Simulation summary

Calculations on an antimony dopant on a niobium site (Sb_Nb) in B-Nb₂O₅ [C2/c, No. 15] with r2SCAN yield a Bader charge on Sb for defect charge state q = 0 of 3.16 e.
With PBEsol + Boltzmann transport, we obtain for Al-terminated fluorite PtAl2(111) with a flat, clean surface (cut with its top layer 0.85 Å above the next (Pt) layer, primitive surface cell) (remark: the same calculation in r2SCAN missed its lab check on pure metals) a 1 − p, with p the Fuchs specularity parameter (0 for specular reflection) of 0.718, a (ρ_film − ρ_0)·t/2 for a thick film with two identical surfaces of 11.24 μΩ cm nm, a diffuse fraction (1 − p) for the unrelaxed atomic positions, 0 for mirror-like reflection of 0.721 and a (ρ − ρ_bulk)·d per surface of a thick film in the fully diffuse limit of 15.66 μΩ cm nm.
Calculations on gaseous NiI⁺ (triplet, cation of: nickel monoiodide) with PBE0-D3(BJ)//ωB97X-D3(BJ) (remark: the singlet is spin-contaminated, so the true gap is probably about twice this; a ground state's spin is unsure) yield an electronic energy difference (singlet minus triplet) of 0.31 eV.
Calculations on dissociation of adsorbed H₂ into 2 adsorbed H atoms on Rh(211) at a H precoverage of 15.0 nm⁻² (1.07 nm² surface supercell) with rev-vdW-DF2 (remark: this method missed its lab check on clean surfaces' barriers; getting through the layer probably has a higher barrier; it binds differently on the clean surface; the top lies below the separated reactants or products) yield a transition-state energy relative to that on the clean surface, both referenced to the gas phase of 0.47 eV.
With r2SCAN on HSE06 geometries, we obtain for Mg on Al's site next to a vacancy of O in α-Al2O3 [R-3c] (charge 0, spin 1/2, about C1 symmetry, nucleus: O with 4 Al at 1.88 to 1.96 Å, 4.2 Å from the atom with the most spin) a ¹⁷O quadrupolar coupling constant C_Q of 2.68 MHz and a N↑ − N↓ in the atom's Voronoi cell of 0.040 electrons.
With binary-encounter-Bethe (BEB) theory on Hartree-Fock orbitals with an ωB97M-V threshold, we obtain for gaseous SbEt (name: ethylantimony) (remark: not checked against measurements) a total electron-impact ionization cross section at 50 eV of 10.8 Å², a total electron-impact ionization cross section at 70 eV of 10.8 Å², a total electron-impact ionization cross section at 100 eV of 10.0 Å², a total electron-impact ionization cross section at 200 eV of 7.45 Å², a total electron-impact ionization cross section at 500 eV of 4.17 Å² and a total electron-impact ionization cross section at 1000 eV of 2.48 Å².
With BEEF-vdW on rescaled rev-vdW-DF2 geometries, we obtain for P substituting for one Pd atom at a depth of 4.5 Å in Pd(111) (remark: the same calculation in rev-vdW-DF2 missed its lab check on pure metals) an energy change on replacing one palladium atom with phosphorus drawn from gaseous PH₃ less 3/2 H₂, the removed atom going to solid palladium of -1.08 eV.
With r2SCAN, we obtain for a Zn atom (with a share of the trapped electrons; neighbours O at 1.98, 2.04 and 2.04 Å; nearest metal Zn at 2.49 Å; 1.51 Å from the defect) at an O vacancy (charge 0; the missing O was bonded to 4 Zn; nearest metals Zn at 1.5 Å, Zn at 1.5 Å, Zn at 1.8 Å, Ga at 2.9 Å and Zn at 3.0 Å) in amorphous GaZnO_x (Ga/Zn = 1/2) (remark: a learned potential made the glass) a change in atomic-sphere s occupancy Δn_s (same atom, with the defect minus without) of 0.05.